{"formula": "rhombohedral Tl2SrMgCl6", "sg": "R-3, no. 148", "xc": "r2SCAN+rVV10", "m_e* [m₀]": 0.82}
{"formula": "monoclinic ordered Mg0.5Zn0.5Br2", "sg": "C2/m, no. 12", "xc": "r2SCAN+rVV10 shifted to the HSE06 gap", "RI (589 nm, ⊥ bc plane)": 1.95, "index of refraction for c-polarized light (589 nm)": 1.99, "refractive index along the b axis at 589 nm": 1.99}